| Formula | Space group | Case | Functional | Energy relative to the unstrained cell [meV/atom] | Mean in-plane stress, positive in tension [GPa] |
|---|---|---|---|---|---|
| ZrO2 | P42/nmc | +1% biaxial strain in the (001) plane | MACE-MPA-0 (machine-learned potential) | 3.627 | 4.880 |